First-principles data

Se3S (P1) | rev-vdW-DF2 | reciprocal of the direction-averaged inverse hole effective mass: 0.762 m₀ | mixing enthalpy (reference states: Se and S, both in space group C2221): 17.60 meV/atom
In2TeSe (Cm), sheet, 4 layers | r2SCAN+D3(BJ) | reciprocal of the direction-averaged inverse hole effective mass: 0.564 m₀
Ge4SSe2Te (Pm) | DFT (LDA) | reciprocal of the direction-averaged inverse hole effective mass: 1.783 m₀
KHg<sub>2</sub>AlS<sub>4</sub> (I222) | DFT-PBEsol | reciprocal of the direction-averaged inverse hole effective mass: 1.386 m₀ | shear modulus (VRH average): 12.21 GPa | Young's modulus (Voigt–Reuss–Hill average): 31.45 GPa | Poisson's ratio ν<sub>H</sub> in the Hill approximation: 0.288 | polycrystalline longitudinal elastic wave velocity v<sub>l</sub>: 2.896 km s⁻¹
Sr<sub>5</sub>Ca<sub>3</sub>Ni<sub>2</sub>S<sub>12</sub> (R32) | hybrid DFT (HSE06) (remark: doubtful: two programs disagree under PBEsol) | reciprocal of the direction-averaged inverse hole effective mass: 0.676 m₀
In2Te5(II) (C2/c), sheet, 3 layers | rVV10 | reciprocal of the direction-averaged inverse hole effective mass: 0.475 m₀
Li<sub>2</sub>TaO<sub>3</sub> (C2/m) | TASK | reciprocal of the direction-averaged inverse hole effective mass: 1.752 m₀
Cs<sub>3</sub>KV<sub>4</sub>N<sub>8</sub> (P-4m2) | DFT (r2SCAN) (remark: doubtful) | reciprocal of the direction-averaged inverse hole effective mass: 0.292 m₀
CsScCdCl6 (P312) | DFT-PBEsol (remark: doubtful) | reciprocal of the direction-averaged inverse hole effective mass: 6.232 m₀
KRbSn<sub>2</sub>S<sub>3</sub> (R-3m) | DFT (r2SCAN) (remark: doubtful) | reciprocal of the direction-averaged inverse hole effective mass: 0.345 m₀
ScIn<sub>2</sub>AlN<sub>4</sub> (Pm) | DFT (LDA) | reciprocal of the direction-averaged inverse hole effective mass: 0.499 m₀
RbY2TlS4 (P-6m2) | GAM | reciprocal of the direction-averaged inverse hole effective mass: 1.034 m₀